First-principles data

HSE06 gives the Sc₂ZrPd (110) surface (P4/mmm) (11.6 Å film) a density of states within about 0.2 eV of the Fermi level of 0.865 states/eV per atom.

r2SCAN+SOC predicts that the neutral point defect In_Ag in ordered Sc₂AgIn₀.₅Al₀.₅ (R-3m) (32-atom cell) has a density of states within about 0.4 eV of the Fermi level of 0.716 states/eV per atom.

r2SCAN+D4 gives the LiBa₂AlS₄ (001) surface (P2₁/m) (15.6 Å film) a surface energy of 0.63 J/m2.

SevenNet-l3i5 (machine-learned potential) gives a neutral Zn vacancy in CdZn3Sn2O8 (R-3m) (28-atom cell, from the pure elements) a defect formation energy of 5.22 eV.

SevenNet-0 (machine-learned potential) predicts that the neutral point defect v_Sn in Ca₃SnF₂ (Cmcm) (24-atom cell, from the pure elements) has a defect formation energy of 2.25 eV.

r2SCAN+SOC gives the (010) surface of NbPtSi (Pnma) (3.8 Å film) (remark: doubtful: it includes the strain energy of another functional's geometry) a surface energy of 2.31 J/m2.

r2SCAN gives the point defect C_O (site 3 of 4) in monocalcium aluminate (P2₁/m) (12.5% C) a net spin moment of the cell of 2 μB and a largest spin moment on one atom of 1.091 μB.

HSE06 predicts that Sc₄PdZnGa₂ (R-3m) has a computed band gap of 0.00 eV.

r2SCAN predicts that the neutral point defect v_Ba in BaNi₂SnSb (P4/nmm) (30-atom cell) has a mean outward shift of the defect site's first shell of neighbours of -0.043 Å and a largest shift of a host atom of 0.089 Å.

PBEsol gives Yb₂MnS₄ (I4₁/amd) a lattice constant a of 7.623 Å and a lattice constant c of 10.79 Å.

r2SCAN+D3(BJ)-ATM predicts that the (100) surface of YHOSe (P21/m) (10.3 Å film) has an electron affinity of 2.82 eV.

PBEsol gives BaCdO2 (Pnma) a computed band gap of 0.99 eV.

HSE06+BSE gives the Mg₃S₂Se (010) surface (Immm) (5.3 Å film) a binding energy of the lowest direct exciton of 0.833 eV.

PBEsol predicts that the SmSeO₃Cl (010) surface (Pnma) (3.6 Å film) has a mean distance to the nearest neighbour of 1.978 Å, a distance between the film's outermost nuclei of 2.551 Å and a shortest distance between two atoms of 1.714 Å.

r2SCAN predicts that the neutral point defect v_Ge in ordered SnGe₁.₅Si₀.₅N₄ (R3m) (28-atom cell) has a mean outward shift of the defect site's first shell of neighbours of 0.168 Å and a largest shift of a host atom of 0.320 Å.

PBEsol gives the (11-20) surface of In2GaNSb2 (P3m1) (4.1 Å film) an ionization energy of 5.09 eV.